According to BEEF-vdW, SnTaSSe₃ (P3m1, #156) (+1.5% shear strain between [11-20] and [1-100]) has a density of states within about 0.2 eV of the Fermi level of 0.421 states/eV per atom, an energy relative to the unstrained cell of 0.736 meV/atom and a shear stress of 0.592 GPa.
At the HISS level, Al₂PdHf (P4/mmm, #123) (on the lattice of HfPdGa2) shows a density of states within about 0.2 eV of the Fermi level of 0.306 states/eV per atom and a mean Fermi velocity of 8.110 10⁵ m/s.